First-principles data

| compound | space group | method | result |
|---|---|---|---|
| LaLiF4 | I41/a, #88 | r2SCAN | r2SCAN E_g w/o SOC 7.56 eV |
| La3In2Al | P-3m1 | r2SCAN | mean Bader atomic volume of lanthanum 26.1 Å3; mean Bader atomic volume of indium 34.5 Å3; mean Bader atomic volume of aluminum 32.5 Å3 |